DFT results

Q: What does HSE06+rVV10 on r²SCAN+rVV10 geometries give for individual V atom on a free-standing 1H-MoSe2 membrane with a single-atom Mo vacancy (where it lands, in a periodic sheet of 80 atoms)?
A: The highest filled level relative to the vacuum (on the atom's side) is -5.32 eV and the lowest empty level relative to the vacuum (on the atom's side) is -4.54 eV.

Q: What does HSE06+rVV10 on r²SCAN+rVV10 geometries give for single Pb atom on freestanding 1H-WSe2 monolayer with two adjacent Se vacancies in the top Se layer (where it lands from above, in a periodic sheet of 79 atoms)?
A: The highest filled level relative to the vacuum (on the atom's side) is -5.10 eV and the lowest empty level relative to the vacuum (on the atom's side) is -4.27 eV.